Simulation summary

Pt2Co3Re3 in P-6m2, #187, sheared by +0.75% between the [11-20] and [0001] axes
functional: DFT (PBEsol)
mean NN distance: 2.572 angstrom
shortest Pt–X distance (X in the first shell): 2.606 angstrom
distance from Pt to its farthest first-shell neighbor: 2.693 angstrom